[AM05+U] barium dititanate [Pmmn] (remark: doubtful): me* = 1.48 mₑ
[DFT (PBEsol)] CsKSeF6 [P312]: me* = 2.42 mₑ
[DFT (PBEsol)] BeNa2SnS4 [I-4]: me* = 0.35 mₑ
[r2SCAN meta-GGA] ordered Ga0.8In0.2As [I-4m2]: me* = 0.04 mₑ
[DFT-LDA] InSiS3 [P-31m]: me* = 0.18 mₑ
[r2SCAN meta-GGA] Na2HfI6 [R-3] (remark: doubtful): me* = 1.65 mₑ
[HSE06 hybrid DFT] LiHg2BSe4 [I-4]: me* = 0.16 mₑ
[r2SCAN meta-GGA] SrBiF5 (strontium bismuth fluoride) [C2/c]: me* = 1.35 mₑ
[vdW-DF3-opt2] NaBaSb (sodium barium antimonide) [P4/nmm]: me* = 0.27 mₑ
[r2SCAN+rVV10] nickel indium sulfide [C2/m]: me* = 0.21 mₑ
[r2SCAN+rVV10+SOC] K4CaSnSe2Te2 [Pm]: me* = 0.52 mₑ
[r2SCAN meta-GGA] AgBSSe [I212121] (remark: doubtful: two programs disagree under PBEsol): me* = 0.35 mₑ
[r2SCAN+SOC] CsKLi2ZrTe4 [P2] (remark: doubtful): me* = 1.20 mₑ
[DFT (PBEsol)] In3GaTeSe3 [Pm] (remark: doubtful: it relaxed to a cell whose proportions differ from the given one's by over 8%): me* = 0.24 mₑ
[r2SCAN meta-GGA] TeAsBr [P63mc]: me* = 0.25 mₑ
[mTASK] titanium orthosilicate [I-4m2] (remark: doubtful): me* = 3.69 mₑ
[mBJ] CsIrS2 [R-3m]: me* = 0.49 mₑ
[r2SCAN+rVV10] KBa2AsO5 [Immm]: me* = 0.52 mₑ
[r2SCAN meta-GGA] YLuNb2O8 (yttrium lutetium niobium oxide) [Cm]: me* = 1.22 mₑ
[r2SCAN meta-GGA] Hf2Ni2AlSb (hafnium nickel aluminum antimonide) [I-42d]: me* = 0.57 mₑ
[mTASK] Cs2HgSe [Fm-3m]: me* = 0.42 mₑ
[TASK] Ga2BP3 [P3m1] (remark: doubtful): me* = 0.23 mₑ
[HISS] Cd4SSe2Te [R3m]: me* = 0.14 mₑ
[r2SCAN meta-GGA] Au2WS4 (gold tungsten sulfide) [I-42m]: me* = 0.46 mₑ
[DFT-LDA] Na2AgTlBr6 [R3] (remark: doubtful: the gap is so narrow that the bands may be inverted): me* = 0.35 mₑ
[vdW-DF2] YHTeSe [Pm]: me* = 1.18 mₑ
[EV93] K2SnPbF6 [Pm] (remark: doubtful): me* = 0.91 mₑ
[DFT (PBEsol)] MgCd2ZnSe4 [R3m]: me* = 0.09 mₑ
[HSE06 hybrid DFT] Mg2Be4S3Se3 [P3m1]: me* = 0.66 mₑ
[HSE06 hybrid DFT] BaSrAuP (barium strontium gold phosphide) [F-43m]: me* = 0.16 mₑ
[HSE12+SOC] AlInWO6 (aluminum indium tungsten oxide) [P312]: me* = 1.02 mₑ
[vdW-DF3-opt1] ordered Hf0.75Zr0.25O2 [P2/m]: me* = 0.93 mₑ